Relaxed structures from a DFT study of an As vacancy near the interface of Al2O3 on In0.5Ga0.5As(110)

They can include metastable forms and reference structures, such as a clean host or a free molecule. Learned potentials proposed many of the starting structures, and made any amorphous part.

A periodic cell (Al120As107Ga60H8In48O180, charge -2, net moment 1 μB), relaxed in HSE06:
523
Lattice="11.849 12.4576 0 -11.849 12.4576 0 0.4713 -0.3127 30.4117" pbc="T T T"
As 1.638 4.078 0.172
As 1.622 8.175 0.217
As 7.375 8.235 0.178
As -4.482 8.257 0.196
As 1.641 16.539 0.177
As 1.637 20.635 0.196
As -10.234 12.365 0.334
As 1.641 12.381 0.311
As -4.02 16.59 0.442
As 7.818 16.591 0.421
Ga 3.091 6.132 0.51
Ga 3.101 18.589 0.498
Ga -2.751 14.367 0.64
Ga 9.086 14.354 0.626
Ga -2.944 6.451 0.677
Ga -2.902 10.037 0.735
Ga 8.955 10.019 0.697
Ga -2.924 18.897 0.661
Ga 2.747 10.238 0.831
As -4.088 12.281 0.841
As 7.754 12.264 0.815
Ga -9.122 10.24 0.865
Ga -9.118 14.485 0.886
Ga 2.742 14.499 0.897
H -3.275 12.302 2.122
H 8.571 12.278 2.094
In 0.218 4.075 2.382
In 0.233 16.536 2.391
In 0.282 20.622 2.443
In 6.077 8.149 2.471
In -5.78 8.16 2.484
In 0.273 8.17 2.463
In -11.686 12.299 2.52
In 0.178 12.308 2.5
In -5.73 16.562 2.505
In 6.124 16.565 2.497
As -1.364 1.976 2.632
As 4.445 6.107 2.598
As -1.409 6.15 2.575
As -7.434 10.2 2.638
As 4.418 10.191 2.626
As -1.352 14.439 2.644
As -7.394 14.514 2.628
As 4.468 14.512 2.633
As -1.401 18.605 2.573
As 4.451 18.566 2.587
As -1.402 22.641 2.631
As -1.396 10.198 2.656
In -6.002 12.343 2.706
In 5.852 12.333 2.7
As 1.682 4.036 4.598
Ga -2.818 6.102 4.649
As 1.733 8.139 4.639
As 7.622 8.149 4.605
As -4.221 8.161 4.605
As -10.136 12.316 4.649
As 1.724 12.317 4.635
As -4.197 16.477 4.632
As 1.694 16.494 4.606
As 7.659 16.475 4.623
As 1.737 20.593 4.624
Ga 3.123 6.069 4.678
Ga -8.784 10.225 4.721
Ga -2.856 10.235 4.672
Ga 3.071 10.223 4.715
Ga 8.993 10.219 4.653
As -4.254 12.321 4.683
As 7.598 12.309 4.676
Ga -8.791 14.426 4.706
Ga -2.846 14.393 4.668
Ga 3.069 14.427 4.711
Ga 9 14.385 4.66
Ga 3.133 18.527 4.669
Ga -2.814 18.554 4.654
As -1.497 1.905 6.739
In 0.095 3.985 6.692
As -1.489 6.068 6.734
In -5.803 8.132 6.708
In 0.101 8.145 6.689
In 6.045 8.124 6.716
As -1.487 10.234 6.724
In 0.118 12.308 6.713
As -1.491 14.371 6.746
In -5.799 16.446 6.731
In 0.119 16.443 6.708
In 6.068 16.438 6.726
As -1.488 18.514 6.745
As 4.467 18.503 6.736
In 0.105 20.588 6.675
As -1.488 22.67 6.701
In 0.106 24.748 6.725
As 4.442 6.053 6.756
As -7.391 10.217 6.751
As 4.457 10.213 6.752
In -5.82 12.311 6.79
In 6.04 12.3 6.793
As -7.423 14.385 6.771
As 4.444 14.378 6.772
As 1.704 20.554 8.741
As 1.648 3.959 8.805
Ga -2.863 6.038 8.816
Ga 3.027 6.031 8.8
As -4.219 8.123 8.794
As 1.68 8.129 8.775
As 7.623 8.116 8.802
Ga -8.792 10.183 8.8
Ga -2.866 10.211 8.79
Ga 3.064 10.201 8.808
Ga 9.005 10.192 8.783
As -10.172 12.258 8.814
As 1.689 12.276 8.807
Ga -8.823 14.346 8.839
Ga 9.003 14.341 8.846
Ga -2.86 14.354 8.842
As -4.232 16.423 8.828
As 1.688 16.406 8.817
As 7.625 16.415 8.833
Ga -2.853 18.5 8.844
Ga 3.066 18.481 8.781
As -4.238 12.287 8.861
As 7.636 12.269 8.851
Ga 3.083 14.337 8.864
As 4.402 6.009 10.843
In 0.069 8.113 10.849
As -7.413 10.174 10.845
As 4.453 10.19 10.85
As 4.425 18.478 10.839
In 0.142 20.56 10.841
As -1.499 22.597 10.827
As -1.506 1.835 10.934
In 0.074 3.917 10.921
As -1.507 6.013 10.893
In -5.836 8.092 10.866
In 5.998 8.082 10.873
As -1.526 10.201 10.853
In -5.879 12.286 10.923
In 0.09 12.276 10.896
As -7.491 14.335 10.927
As -1.527 14.342 10.936
As 4.478 14.274 10.936
In -5.868 16.382 10.892
In 0.073 16.424 10.908
In 6.015 16.389 10.925
As -1.524 18.497 10.934
In 0.111 24.667 10.931
In 6.142 12.2 11.015
Ga -2.925 5.964 12.944
Ga 3.042 6.004 12.906
As 1.692 8.095 12.887
Ga -8.795 10.155 12.898
Ga -2.998 10.205 12.857
Ga 3.097 10.159 12.912
As 1.724 12.245 12.949
Ga 3.027 18.541 12.882
As 1.678 3.929 13.001
As 7.498 7.983 12.994
As -4.274 8.059 12.963
As -10.196 12.19 13.049
As -4.36 12.273 13.045
Ga 8.976 14.22 13.047
Ga -8.853 14.272 13.043
Ga -2.942 14.306 13.016
Ga 3.08 14.347 12.998
As -4.358 16.345 13.026
As 7.583 16.333 13.03
As 1.712 16.431 12.955
Ga -2.977 18.393 13.003
As 1.604 20.595 12.993
Ga 9.226 9.794 13.064
As 7.763 12.041 13.095
In -0.598 21.136 14.643
As -1.588 10.186 14.82
In -0.031 8.12 14.85
In -0.022 12.265 14.897
In -0.248 24.141 14.936
As -1.276 1.711 14.962
As -1.532 5.981 14.986
As 4.267 5.998 15.042
As -7.341 10.193 14.967
As 4.45 10.172 14.968
As -1.441 14.42 15.005
In 0.083 16.537 15.009
As 4.337 18.485 14.98
As -1.557 18.582 15.002
In 0.087 3.931 15.088
In 5.937 8.02 15.122
In -5.859 8.053 15.07
As 4.449 14.335 15.101
In 6.133 12.238 15.183
As -7.511 14.306 15.192
In -5.941 16.388 15.16
In 6.006 16.416 15.165
In -5.717 12.303 15.358
Ga -9.094 9.87 16.64
Ga 2.431 18.827 16.565
Ga 9.016 10.005 16.707
Ga 2.53 6.37 16.788
Ga 2.783 10.014 16.764
As 0.916 20.75 16.801
Ga -2.894 10.207 16.899
As -10.119 12.157 16.901
As 1.642 12.267 16.922
Ga 2.786 14.457 16.938
Ga 9.391 13.672 17.04
As 7.964 16.077 17.004
As -4.053 16.173 17.034
Ga -2.955 18.366 17.03
Ga -2.878 5.881 17.066
As 1.082 8.268 17.115
Ga -9.105 14.455 17.104
As 7.499 7.921 17.243
As -4.253 7.984 17.182
As 7.648 12.051 17.303
Ga -2.299 14.174 17.339
As 1.412 16.641 17.272
As 1.326 4.131 17.407
As -4.049 12.343 17.405
H -8.423 9.399 18.124
H 3.602 9.78 18.131
O 3.383 19.17 18.198
O -1.443 22.398 18.173
Al -0.276 23.718 18.196
O -1.471 10.044 18.274
H 7.227 16.114 18.337
H -4.878 16.304 18.306
O 3.502 6.707 18.361
O 10.704 12.765 18.488
O -1.145 15.34 18.462
O 3.384 14.023 18.817
O -1.923 5.477 18.916
O -8.409 13.926 18.908
O -1.997 18.027 18.869
O -1.364 13.004 18.967
O 4.942 16.635 19.025
Al -0.605 16.952 19.088
Al -0.631 4.281 19.179
Al -0.827 11.413 19.175
O -1.342 2.736 19.278
Al -9.595 12.532 19.27
Al 2.116 12.727 19.25
O -7.2 16.753 19.268
Al 3.76 17.878 19.304
Al 3.827 20.503 19.293
Al 3.903 8.018 19.473
O -6.593 9.135 19.529
Al -4.772 8.518 19.585
O 5.252 9.172 19.6
O 8.043 10.014 19.594
O 0.816 23.575 19.595
Al 3.314 5.485 19.69
Al 7.083 8.558 19.651
Al -2.05 9.184 19.729
O -3.763 9.946 19.675
Al -2.064 21.781 19.721
Al -0.6 1.304 19.83
O -3.015 7.742 19.841
O 0.814 11.333 19.776
Al -0.695 14.351 19.932
Al 4.006 15.263 19.904
O -3.034 20.29 19.94
Al -7.925 15.245 20.005
O -5.575 11.679 20.059
O 6.283 11.706 20.057
O -8.596 11.239 20.2
O 3.268 11.486 20.218
O 1.107 13.944 20.22
O 2.772 16.664 20.17
Al -2.939 18.625 20.248
O 1.174 1.193 20.259
O 2.514 3.902 20.332
Al -2.864 6.119 20.279
O 2.421 8.678 20.309
O -5.949 14.9 20.299
O 5.936 14.867 20.329
Al 6.217 16.591 20.263
Al -5.783 16.658 20.312
O 4.563 19.136 20.29
O 2.274 20.841 20.28
O 1.65 6.139 20.394
Al -6.925 10.652 20.359
Al 4.902 10.741 20.359
O 0.645 18.223 20.356
O -4.53 5.492 20.471
O -4.612 17.993 20.493
Al 1.874 22.558 20.486
O 4.414 6.7 20.577
Al 1.969 10.336 20.566
O -0.478 8.628 20.673
O -1.737 10.821 20.736
Al -3.776 11.302 20.717
Al -5.537 13.284 20.696
Al 6.384 13.264 20.731
O -0.904 16.123 20.735
O -0.531 21.101 20.663
Al 8.174 11.26 20.774
Al 0.769 19.915 20.841
Al 1.027 7.652 20.938
O 9.953 10.76 20.89
O -0.31 4.473 20.966
O -3.798 13.097 21.049
O 8.124 13.094 21.024
O -5.108 8.025 21.353
O 6.686 8.053 21.429
Al 1.623 17.153 21.419
Al 1.446 4.678 21.528
Al -5.966 6.441 21.471
Al 5.844 6.453 21.591
O 10.765 13.606 21.594
O -1.186 13.703 21.639
O 3.564 14.676 21.583
Al 1.887 1.86 21.75
Al 1.874 14.328 21.749
O -8.256 14.606 21.699
O 5.37 17.074 21.776
O -2.117 6.092 21.948
O -6.484 17.062 21.906
O -2.066 18.466 21.852
Al -0.68 22.497 21.948
Al -0.633 10.038 21.951
O -6.813 10.258 22.113
O 4.967 10.345 22.142
O -6.506 12.967 22.087
O 5.362 13.021 22.093
Al 9.127 13.959 22.131
O 1.206 22.523 22.12
O 1.226 10.052 22.155
Al -2.836 13.944 22.201
Al -1.654 16.747 22.211
Al -1.501 4.429 22.275
O -4.065 10.576 22.366
O 7.689 10.606 22.41
O -2.91 3.254 22.519
Al -5.337 9.313 22.524
O 1.165 15.738 22.482
O 1.111 3.146 22.609
Al 6.42 9.357 22.566
O -3.091 15.668 22.601
O 2.591 17.99 22.635
O 0.592 7.154 22.697
O 0.554 19.593 22.663
O 2.518 5.371 22.844
O 1.419 13.035 22.897
Al 4.841 14.568 22.905
Al -0.282 0.477 23.036
Al -1.19 7.267 23.01
O -10.352 13.002 22.957
Al -0.372 12.958 23.009
Al -6.997 14.506 23.007
O 5.145 19.149 23.048
Al -1.231 19.696 22.959
O 5.161 6.648 23.202
O -1.4 8.985 23.168
Al -7.034 11.69 23.226
Al 4.28 17.584 23.217
O -1.392 21.418 23.201
Al 4.263 5.078 23.327
O -0.782 11.326 23.285
O 11.081 11.327 23.316
Al 4.807 11.777 23.265
O 8.952 13.024 23.641
Al 1.98 9.746 23.718
O -2.9 12.971 23.682
O -0.705 16.909 23.675
Al 1.98 22.216 23.673
O -0.646 4.522 23.777
O 2.886 8.255 23.848
O 6.528 14.639 23.81
Al 1.948 19.163 23.849
O 2.885 20.718 23.784
Al 1.965 6.665 23.947
Al -3.868 11.46 23.927
Al 7.982 11.505 23.926
O -5.369 14.504 23.909
Al 7.758 15.912 24.012
O 4.29 15.982 23.966
O -5.667 8.761 24.141
O -8.595 10.951 24.109
O 3.166 11.045 24.119
O 4.075 13.342 24.069
Al -4.216 15.83 24.105
O -7.535 15.937 24.079
O 6.104 8.824 24.197
O -5.56 11.744 24.209
O -7.699 13.244 24.16
Al 0.479 15.516 24.241
O -0.633 1.625 24.323
Al 0.517 3.054 24.328
O 6.292 11.883 24.251
O -0.66 14.088 24.32
Al 4.529 20.176 24.33
Al 4.515 7.703 24.43
Al 2.358 13.042 24.428
Al -9.443 13.097 24.481
Al -1.109 10.125 24.585
O 7.093 17.356 24.564
O -1.719 19.222 24.584
Al -1.095 22.579 24.588
O -1.652 6.839 24.657
O -4.849 17.285 24.66
O 3.598 18.554 24.822
O 3.586 6.107 24.946
O 0.714 9.77 24.914
O -2.955 10.362 24.942
O 2.061 14.733 24.905
O 0.739 22.23 24.899
O 2.107 2.286 25.025
O 8.895 10.415 24.951
Al 6.218 13.426 25.156
Al -2.318 13.801 25.201
Al 9.57 13.828 25.174
Al -0.601 17.857 25.21
Al -0.562 5.432 25.306
Al -5.815 13.208 25.255
O -2.994 15.435 25.341
O 8.908 15.479 25.296
O 0.921 18.915 25.346
O 0.936 6.488 25.445
Al 3.705 15.273 25.469
Al -8.121 15.324 25.612
O 0.258 16.358 25.8
O 0.275 3.905 25.888
Al -5.279 8.553 25.861
Al 6.554 8.559 25.899
Al -8.502 11.055 25.936
O -4.104 12.995 25.948
O 7.83 13.093 25.916
Al 3.276 11.058 25.969
O -9.747 12.305 26.025
O 2.051 12.331 26.018
O -4.287 7.08 26.072
O -7.016 8.225 26.057
O -4.311 19.527 26.064
Al -2.56 19.532 26.119
Al -4.937 5.368 26.214
Al -2.54 7.108 26.166
O 4.837 8.193 26.154
O 5.064 14.305 26.245
O 4.881 11.298 26.319
O -6.914 11.499 26.318
Al -4.972 17.82 26.287
O -1.066 10.356 26.369
O -6.817 14.302 26.352
O -1.047 22.792 26.372
Al 3.803 18.105 26.539
O 3.02 16.477 26.649
Al 3.805 5.686 26.665
O -1.62 18.157 26.721
Al 0.689 22.442 26.748
O 3.023 4.058 26.776
O -1.631 5.714 26.775
O 2.503 9.741 26.845
Al 0.652 9.985 26.777
Al 9.008 10.139 26.762
Al -2.852 10.151 26.769
O 10.153 13.964 26.832
O 2.55 22.205 26.808
O 7.172 9.847 26.926
O -4.694 9.862 26.886
O -1.728 13.918 26.851
O 5.401 17.919 26.936
O 5.398 5.464 27.072
Al -2.845 15.551 27.138
Al 9.039 15.563 27.114
Al 1.215 19.31 27.095
Al 1.216 6.883 27.193
Al 1.349 16.164 27.171
Al 1.354 3.722 27.276
O -2.39 8.434 27.308
O -2.373 20.862 27.253
O 7.756 16.799 27.428
O 2.936 19.446 27.374
O 2.93 7.025 27.487
Al 3.764 8.631 27.533
O -4.096 16.805 27.484
Al 3.77 21.051 27.463
O 0.306 8.33 27.613
O 0.34 20.765 27.56
Al 5.763 10.734 27.689
Al -6.073 10.759 27.672
Al -3.915 12.839 27.706
Al 7.954 12.854 27.68
O 0.973 2.02 27.824
Al -10.058 12.827 27.78
Al 1.773 12.841 27.777
O 0.96 14.492 27.786
O 0.506 11.522 27.946
O 9.104 11.526 27.933
O 0.784 17.755 27.902
O 0.53 23.965 27.931
O 0.769 5.326 27.979
O -2.759 11.513 27.968
Al 4.985 13.703 27.997
Al -6.872 13.692 28.086
Al -0.737 1.907 28.229
O 6.306 12.376 28.197
O 3.408 13.079 28.201
Al -0.744 14.363 28.22
O 8.101 14.493 28.24
O -1.42 3.559 28.314
O -5.543 12.36 28.288
O -8.448 13.062 28.29
O -3.773 14.482 28.259
O -1.425 16.012 28.287
Al -0.954 17.707 28.302
Al -0.969 5.26 28.356
O -7.064 9.572 28.445
O 4.78 9.583 28.547
Al -1.181 8.299 28.64
Al -1.156 20.736 28.581
Al 10.75 11.514 28.745
Al -1.114 11.527 28.778
Al -4.869 15.802 28.844
Al 6.991 15.808 28.8
O 5.472 15.062 28.925
O -6.381 15.046 29.022
O -1.307 19.088 29.317
O -1.329 6.645 29.364
O -1.259 22.299 29.448
O -1.258 9.863 29.499
O -1.138 13.219 29.486
O 10.708 13.198 29.47
H 4.638 18.276 29.749
H 4.633 5.826 29.769
